Calculated properties

Dissolved Li in divanadium nitride (P-31m) (rich limits from the elemental reference phases or the onset of spontaneous vacancy formation, neglecting secondary compound phases) was studied in optB86b-vdW on r²SCAN geometries (remark: the same calculation in r2SCAN missed its lab check; this route is in doubt), where its equilibrium activation energy for diffusion by the V vacancy mechanism, relative to its most stable site (V-rich limit) equals 5.35 eV and its activation energy for V-vacancy-mediated diffusion at equilibrium under N-rich conditions, referenced to the most stable site equals 3.70 eV.
Dissolved Fe in vanadium mononitride (P-6m2) (rich limits from the elemental reference phases or the onset of spontaneous vacancy formation, neglecting secondary compound phases) was studied in DFT-r2SCAN (remark: this method missed its lab check), where its equilibrium activation energy for diffusion by the V vacancy mechanism, relative to its most stable site (V-rich limit) equals 6.80 eV and its activation energy for V-vacancy-mediated diffusion at equilibrium under N-rich conditions, referenced to the most stable site equals 4.09 eV.